Task: estimate the r²SCAN+rVV10 with HSE06 band edges result for cubic Ho$_2$O$_3$(100) with a cubic PtAl(100) overlayer (remark: this method failed a lab check: a barrier's change between two metals on one substrate; 4f levels left out).
Answer: φ$_{Bn}$ 2.05 eV and φ$_{Bp}$ 3.49 eV

Task: estimate the r²SCAN+rVV10 result for a film of orthorhombic RbO(001) on orthorhombic PbZrO$_3$(001).
Answer: ideal work of separation 0.21 J/m², minimum interfacial distance 3.13 Å and interfacial dipole -0.56 eV

Task: estimate the r²SCAN+rVV10 result for a film of rhombohedral Sb(0001) on tetragonal TiAl(101).
Answer: ideal work of separation 1.28 J/m², minimum interfacial distance 2.69 Å and contact potential V$_c$ -0.16 eV

Q: What does r²SCAN+rVV10 with dielectric-dependent hybrid r²SCAN band edges give for F-43m GaAs(110) on F-43m InP(110) (remark: this method missed its lab check)?
A: The conduction band lineup (GaAs measured from InP) is 0.19 eV.
In experiments on the interface of InP with GaAs, the conduction band offset is 0.43 eV (in size).

Q: What does dielectric-dependent PBE0 give for amorphous Al0.9Hf0.1O1.55 on InGaAs2 (remark: a learned potential made the glass; this method failed its lab check)?
A: The calculated band gap of the dielectric is 7.106 eV.

Q: What does hybrid DFT (HSE06) give for zinc sitting on gallium or indium sites where the In$_{0.25}$Ga$_{0.75}$As layer meets the underlying GaAs(001) (areal density 1.56 × 10¹⁴ cm⁻²)?
A: The energy at the Ga site in bulk GaAs relative to the main interface site is 0.13 eV, the energy with respect to the main interfacial site when replacing gallium in the first atomic layer of GaAs is 0.07 eV, the energy for Ga-site substitution in the second In$_{0.25}$Ga$_{0.75}$As atomic layer with respect to the main interfacial site is 0.00 eV and the energy at the Ga site in bulk In$_{0.25}$Ga$_{0.75}$As relative to the main interface site is -0.03 eV.

Q: What does DFT (r2SCAN) give for the Os/CdS(000$\bar{1}$) interface?
A: The interfacial energy is 1.73 J/m².

Task: estimate the r²SCAN+rVV10 with HSE06 band edges result for Fm-3m CaS(100) on R-3m Ba3As2O8(01-12).
Answer: valence band lineup (CaS measured from Ba$_3$As$_2$O$_8$) 2.89 eV and conduction band lineup (CaS measured from Ba$_3$As$_2$O$_8$) 0.02 eV